Calculated properties

Compound, Space group, System, Functional, Total spin population on the O atoms [electrons], Total spin population on the Pd atoms [electrons], Total spin population on the Zr atoms [electrons]
monoclinic zirconia, #14, "Zr-site Pd (PdZr), charge state -1, total spin 1/2, approximate point group C1", DD-PBE0 on HSE06 geometries, 0.32, 0.65, 0.03